{"compound": "a-InGaZnO4 (low density, 4.75 g/cc)", "system": "O atom (bonded to 1 In, 2 Ga and 1 Zn; to 1 In, 1 Ga and 1 Zn without the defect; 3.24 Å from the defect) at an O vacancy holding two H (charge 0; as two H on metals; the missing O was bonded to 2 In and 1 Ga; nearest metals Ga at 1.9 Å, In at 2.3 Å, In at 2.3 Å, In at 3.5 Å and Zn at 4.0 Å)", "method": "LAK on r2SCAN geometries", "remark": "such values missed their lab check; a learned potential made the glass", "¹⁷O QCC (C_Q) [MHz]": -3.47}